Simulation summary

SiMe3Cl adsorbed on bare Re(0001), coverage 0.95 per nm², intact by vdW-DF2 (remark: the same calculation in r2SCAN+rVV10 missed its lab check; at best metastable, as a reacted form is lower in r2SCAN+rVV10) -> ΔE_ads (negative means binding) -0.47 eV
MoH2Cp2 adsorbed on Mo(110) precovered with 11.4 O per nm², 1.75 nm² cell by RPBE//rev-vdW-DF2 (remark: the same calculation in rev-vdW-DF2 missed its lab check on clean surfaces; an adsorbate's ring lies on the surface, and has nearly left its metal; the layer has a lower arrangement that the search missed) -> binding energy to the surface (negative if bound) 0.25 eV
Si2H6 on TaSi2(10-12) with Si termination and an Cl precoverage of 9.2 per nm², 1.53 nm² cell by optB88-vdW//rev-vdW-DF2 (remark: the same calculation in rev-vdW-DF2 missed its lab check on clean surfaces; the surface itself rearranges; the layer rearranges into a lower form than its reference; it may split as it lands; may include a further rebuilding of the surface; the layer is metastable) -> binding energy to the surface (negative if bound) -0.39 eV
Ru(CH2CHCHCH2)(PhEt) adsorbed on Ru(0001) precovered with 1.3 PhEt per nm², 1.59 nm² cell, PhEt: ethylbenzene by r2SCAN+rVV10//rev-vdW-DF2 (remark: the same calculation in rev-vdW-DF2 missed its lab check on clean surfaces; an adsorbate's ring lies on the surface, and has nearly left its metal) -> binding energy to the surface (negative if bound) -3.06 eV
AsH3 adsorbate on a clean AlN(10-10) substrate, coverage 1.08 per nm², intact by r2SCAN+rVV10 (remark: not checked against measurements; at best metastable, as a reacted form is lower in r2SCAN+rVV10) -> ΔE_ads (negative means binding) -0.95 eV
WCl5 adsorbate on a tetragonal WSi2(112) slab with Si termination and a pre-existing H adlayer of 7.2 atoms nm⁻², 1.24 nm² cell by rev-vdW-DF2 (remark: this method missed its lab check on clean surfaces; the layer rearranges into a higher form than its reference, and a lower one may exist) -> binding energy to the surface (negative if bound) -1.80 eV, E_ads − E_ads(clean surface), positive if weaker 1.10 eV
hexafluorobutadiene adsorbed on chlorinated monoclinic HfO2(-111), with 2.3 terminal Cl and 6.9 bridging Cl per nm², coverage 0.76 per nm², intact by RPBE-D3//r2SCAN+rVV10 (remark: not checked against measurements) -> ΔE_ads (negative means binding) -0.31 eV
RuO4 on fluorinated r-SnO2(110) with terminal and bridging F densities of 4.7 and 4.7 nm⁻², coverage 0.78 per nm², intact by r2SCAN+rVV10 (remark: not checked against measurements; depends on the slab's thickness) -> ΔE_ads (negative means binding) -0.47 eV
Rh(CH2CHCH2)(CO)2 on H-precovered Rh(111) (9.9 H/nm²), 1.01 nm² cell by r2SCAN+rVV10//rev-vdW-DF2 (remark: the same calculation in rev-vdW-DF2 missed its lab check on clean surfaces; the slab's lower magnetic state isn't used) -> binding energy to the surface (negative if bound) -3.52 eV, E_ads − E_ads(clean surface), positive if weaker 0.26 eV
SiMe2(NMe2)2 adsorbed on α-cristobalite SiO2(101) with 4.9 F per nm², coverage 0.61 per nm², intact by HSE06-D3//r2SCAN+rVV10 (remark: not checked against measurements) -> ΔE_ads (negative means binding) -0.50 eV
CH4 on the CH3-modified Mo3Si(110) slab (silicon termination, initial CH3 surface density 7.4 per nm²), 1.35 nm² cell by RPBE//rev-vdW-DF2 (remark: the same calculation in rev-vdW-DF2 missed its lab check on clean surfaces; the layer has a lower arrangement that the search missed) -> binding energy to the surface (negative if bound) 0.05 eV, E_ads − E_ads(clean surface), positive if weaker -0.04 eV
Al(CH3)2Cl on the N(CH3)2-modified Al3Ti(110) slab (aluminum termination, initial N(CH3)2 surface density 3.6 per nm²), 1.4 nm² cell by rev-vdW-DF2 (remark: this method missed its lab check on clean surfaces; an adsorbed state may be short-lived) -> binding energy to the surface (negative if bound) -0.54 eV
chd adsorbed on Ir(111) precovered with 6.8 Cl per nm², 1.03 nm² cell, chd: 1,3-cyclohexadiene by optB88-vdW//rev-vdW-DF2 (remark: the same calculation in rev-vdW-DF2 missed its lab check on clean surfaces) -> binding energy to the surface (negative if bound) -1.27 eV, E_ads − E_ads(clean surface), positive if weaker 1.11 eV
OH adsorbed on a β-Si3N4(10-10) surface terminated with 4.5 NH2 nm⁻² and 4.5 NH nm⁻², coverage 0.76 per nm², intact by rev-vdW-DF2//r2SCAN+rVV10 (remark: not checked against measurements; at best metastable, as a reacted form is lower in r2SCAN+rVV10; a bond of the surface opens) -> ΔE_ads (negative means binding) -1.44 eV
AlH2Cl on the Al/Cu-terminated η2-CuAl(001) surface, with a the longest and b the shortest cell axis by optB88-vdW//rev-vdW-DF2 (remark: the same calculation in rev-vdW-DF2 missed its lab check) -> binding energy to the surface (negative if bound) -2.12 eV, formation energy referenced to solid Al and gas-phase HCl and H2 -2.51 eV
SiH2Cl2 adsorbate on the clean (100) surface of nickel, coverage 1.04 per nm², intact by vdW-DF2 (remark: the same calculation in r2SCAN+rVV10 missed its lab check; at best metastable, as a reacted form is lower in r2SCAN+rVV10) -> ΔE_ads (negative means binding) -0.36 eV
Al(N(CH3)2)3 adsorbed on Al/Ni-terminated NiAl(110) precovered with 2.4 Me-amd per nm², 1.64 nm² cell, Me-amd: N,N'-dimethylacetamidinate by rev-vdW-DF2 (remark: this method missed its lab check on clean surfaces) -> binding energy to the surface (negative if bound) -1.41 eV, E_ads − E_ads(clean surface), positive if weaker 1.16 eV
Ni(iPr-amd)2 adsorbed on Ni/Si-terminated NiSi(111) precovered with 3.9 I per nm², 1.54 nm² cell, iPr-amd: N,N'-diisopropylacetamidinate by optB88-vdW//rev-vdW-DF2 (remark: the same calculation in rev-vdW-DF2 missed its lab check on clean surfaces) -> binding energy to the surface (negative if bound) -1.80 eV
EtOH adsorbed on bare anatase TiO2(001), coverage 0.78 per nm², intact by RPBE-D3//r2SCAN+rVV10 (remark: the real surface's reconstruction is left out; the surface is metastable, as it has a lower form; at best metastable, as a reacted form is lower in r2SCAN+rVV10; a bond of the surface opens) -> ΔE_ads (negative means binding) -1.04 eV
Si2Cl6 adsorbed on a PtSi(011) slab (axes b < a < c), Si-terminated and precovered with 15.8 Si per nm², 1.58 nm² cell by r2SCAN+rVV10//rev-vdW-DF2 (remark: the same calculation in rev-vdW-DF2 missed its lab check on clean surfaces; the search may have missed a lower arrangement of the layer) -> binding energy to the surface (negative if bound) -0.61 eV, E_ads − E_ads(clean surface), positive if weaker -0.04 eV
Si2Cl6/GaN(0001) with OH and H2O on the top-layer Ga atoms in a 3:1 ratio, coverage 0.95 per nm², intact by HSE06-D3//r2SCAN+rVV10 (remark: not checked against measurements; partly dissociated, with a bond stretched by over 18%; the slab has an unscreened polarization field; the surface is metastable, as it has a lower form; at best metastable, as a reacted form is lower in r2SCAN+rVV10; a bond of the surface opens) -> ΔE_ads (negative means binding) -1.15 eV
bare m-ZrO2(-111) with adsorbed CH3F, coverage 0.75 per nm², intact by r2SCAN+rVV10 (remark: not checked against measurements) -> ΔE_ads (negative means binding) -0.75 eV
C2H6 on amorphous Al2O3 with fluorine at 7.2 per nm², coverage 0.90 per nm², intact by r2SCAN+rVV10 (remark: not checked against measurements; one small patch, and a learned potential made the glass; the surface is metastable, as it has a lower form) -> ΔE_ads (negative means binding) -0.37 eV
GaMe3 adsorbed on Ge(111), with one H on each top Ge atom, coverage 0.80 per nm², intact by RPBE-D3//r2SCAN+rVV10 (remark: not checked against measurements) -> ΔE_ads (negative means binding) -0.39 eV